Calculated properties

Q: What does HSE06 give for CsRbSnBrCl3I2 (space group C2)?
A: The computed band gap is 2.5 eV.

Q: What does PBEsol give for HfTi$_2$Ru$_3$Al$_6$ (space group Imm2)?
A: The mean distance from Hf to its 8 nearest neighbours is 2.736 Å.